First-principles data

According to r2SCAN+rVV10, Mo2 cluster on Mo(110) (lowest-energy structure found, unreacted with the surface) (remark: this method missed its lab check) has an energy per atom to break the cluster up completely into isolated adatoms on the surface of 0.19 eV, an E$_{detach}$ (one atom to an isolated adatom) of 0.38 eV, an energy per metal atom referenced to the bulk phase of the metal of 0.94 eV and a cohesive energy per atom of the adsorbed cluster, including its bonding to the surface, vs. free atoms (positive = bound) of 5.04 eV. At the harmonic transition-state theory on RPBE//rev-vdW-DF2 level, the formation of SiH$_{3}$SiH$_{2}$SiH$_{2}$* and HF* from Si$_{3}$H$_{8}$* and F* on the Si-terminated (021) surface of C49-TiSi$_{2}$ (lattice constants a < c < b) (remark: the surface itself rearranges; a lower path, on which other bonds change too, may exist; a much lower path may exist) shows a log10(k$_{rev}$/s⁻¹) at 300 °C, per site at unit coverages of -2.7.